Computed values

gas-phase reaction Hf(CH3)2Cp2 + SiH(NH2)3 → HfH(CH3)2Cp + Si(NH2)3(cyclo[CHCHCHCHCH]), second reactant: a molecular model of a hydride on nitride; surface modeled: silicon nitride | transition-state theory with Eckart tunneling on ωB97M-V//ωB97X-D3(BJ) (remark: not checked against measurements; another of the model's groups binds in the highest saddle, which may lie too low) | log10 k_HPL at 100 °C (k in cm³/molecule/s) -37.2 | log10 k_HPL at 200 °C (k in cm³/molecule/s) -32.9 | log10 k_HPL at 300 °C (k in cm³/molecule/s) -30.1 | log10 k_HPL at 400 °C (k in cm³/molecule/s) -28.1
metathesis reaction SnCl₂ + SiH₂I₂ → SnClI + SiH₂ClI in the gas phase | transition-state theory with Eckart tunneling on r2SCAN-D4//ωB97X-D3(BJ) (remark: not checked against measurements) | log10 k_HPL at 100 °C (k in cm³/molecule/s) -19.8 | log10 k_HPL at 200 °C (k in cm³/molecule/s) -18.9 | log10 k_HPL at 300 °C (k in cm³/molecule/s) -18.2 | log10 k_HPL at 400 °C (k in cm³/molecule/s) -17.7
metathesis reaction InH(CH₃)₂ + SiH₄ → InH₂(CH₃) + SiH₃CH₃ in the gas phase | transition-state theory with Eckart tunneling on ωB97M-V//ωB97X-D3(BJ) (remark: not checked against measurements) | log10 k_HPL at 100 °C (k in cm³/molecule/s) -31.7 | log10 k_HPL at 200 °C (k in cm³/molecule/s) -27.8 | log10 k_HPL at 300 °C (k in cm³/molecule/s) -25.3 | log10 k_HPL at 400 °C (k in cm³/molecule/s) -23.5
gas-phase formation of AlFI₂ and HF from AlF₂I and HI by protonolysis | transition-state theory with Eckart tunneling on r2SCAN-D4//ωB97X-D3(BJ) (remark: the same calculation in ωB97M-V missed its lab check on rates) | log10 k_HPL at 100 °C (k in cm³/molecule/s) -15.0 | log10 k_HPL at 200 °C (k in cm³/molecule/s) -13.8 | log10 k_HPL at 300 °C (k in cm³/molecule/s) -13.0 | log10 k_HPL at 400 °C (k in cm³/molecule/s) -12.6